When C$_{3}$NbTa$_{2}$ [I4/mmm] (+3% shear strain between [100] and [001]) is calculated with LDA, the calculated bandgap is 0.00 eV.
When AgBiNCl [R3m] is calculated with HSE06@PBE, the calculated bandgap is 1.38 eV.
We ran PBE on FeINiSb [P3m1] (on the lattice of FeNiSbBr) and found that its calculated bandgap is 0.00 eV.
When thortveitite-type Mg2As2O7 [C2/m] (-2% uniaxial strain along [100]) is calculated with PBE, the calculated bandgap is 3.07 eV.
When a sheet of Ga2TeSe (+2% uniaxial strain in its plane, at right angles to a shortest lattice vector, other dimensions held) is calculated with GLLB-SC, the calculated bandgap is 2.07 eV.
When cubic cesium lead bromide (+3.6% shear strain between [110] and [001]) is calculated with HSE06@PBE, the calculated bandgap is 1.89 eV.
Experiment gives ZnO (F-43m) a band gap of 3.27 eV (zinc blende). When zinc-blende ZnO is calculated with PBE, the calculated bandgap is 0.62 eV.
Experimentally, SrHfO3 (cubic perovskite, Pm-3m) at ambient pressure has a band gap of 6.1 eV. We ran B3LYP on cubic SrHfO3 [Pm-3m] (at 5 GPa) and found that its calculated bandgap is 5.66 eV.